Computed values

According to r2SCAN+rVV10, AuAsSe [P2<sub>1</sub>/c, monoclinic] has a layer electron affinity of 3.89 eV, a layer thickness between outermost nuclei of 1.72 Å, a layer spacing in the crystal of 4.09 Å and a shortest contact between layers of 3.40 Å. According to r2SCAN+rVV10, ThS<sub>2</sub>Br<sub>2</sub> [C2/m, monoclinic] has a layer electron affinity of 3.76 eV, a layer thickness between outermost nuclei of 4.15 Å, a layer spacing in the crystal of 6.57 Å and a shortest contact between layers of 3.71 Å. According to r2SCAN+rVV10, RhGaO<sub>3</sub> [Cmc2<sub>1</sub>, orthorhombic] has a layer electron affinity of 4.05 eV, a layer thickness between outermost nuclei of 5.24 Å, a layer spacing in the crystal of 6.84 Å and a shortest contact between layers of 2.73 Å. According to r2SCAN+rVV10, Na2TeI6 [R-3] has a layer electron affinity of 4.35 eV, a layer thickness between outermost nuclei of 3.52 Å, a layer strain when freed of -0.2 %, a layer spacing in the crystal of 6.77 Å and a shortest contact between layers of 4.14 Å. According to r2SCAN+rVV10, LaAgP2Se6 [P-31c] has a layer electron affinity of 4.25 eV, a layer thickness between outermost nuclei of 3.62 Å, a layer strain when freed of 0.0 %, a layer spacing in the crystal of 6.86 Å and a shortest contact between layers of 3.76 Å. At the r2SCAN+rVV10 level, BaAs2F8 [C2/m] shows a layer electron affinity of 2.08 eV, a layer thickness between outermost nuclei of 5.31 Å, a layer spacing in the crystal of 6.80 Å and a shortest contact between layers of 2.97 Å. According to r2SCAN+rVV10, YbOCl [R-3m] has a layer electron affinity of 6.97 eV, a layer net moment of 1 μB per formula unit, a layer thickness between outermost nuclei of 6.22 Å, a layer strain when freed of 0.0 %, a layer spacing in the crystal of 9.18 Å and a shortest contact between layers of 3.66 Å. At the r2SCAN+rVV10 level, NaPuBr4 [C2/m] shows a layer electron affinity of 5.05 eV, a layer thickness between outermost nuclei of 3.22 Å, a layer spacing in the crystal of 6.19 Å and a shortest contact between layers of 3.87 Å. According to r2SCAN+rVV10, VS<sub>2</sub> [R-3m, rhombohedral] has a layer electron affinity of 5.63 eV, a layer net moment of 1 μB per formula unit, a layer thickness between outermost nuclei of 2.85 Å, a layer strain when freed of 0.0 %, a layer spacing in the crystal of 5.94 Å and a shortest contact between layers of 3.61 Å. According to r2SCAN+rVV10, AgSbO<sub>7</sub>Se<sub>2</sub> [Cmcm, orthorhombic] has a layer electron affinity of 2.84 eV, a layer thickness between outermost nuclei of 4.52 Å, a layer spacing in the crystal of 5.36 Å and a shortest contact between layers of 2.79 Å. At the r2SCAN+rVV10 level, C<sub>6</sub>H<sub>10</sub>Cu<sub>4</sub>I<sub>4</sub>N<sub>8</sub>S<sub>2</sub> [P-1, triclinic] shows a layer electron affinity of 2.72 eV, a layer thickness between outermost nuclei of 6.67 Å, a layer spacing in the crystal of 6.99 Å and a shortest contact between layers of 2.50 Å. According to r2SCAN+rVV10, CaAgSeI [R-3m] has a layer electron affinity of 4.22 eV, a layer thickness between outermost nuclei of 10.65 Å, a layer strain when freed of 0.0 %, a layer spacing in the crystal of 14.13 Å and a shortest contact between layers of 4.29 Å.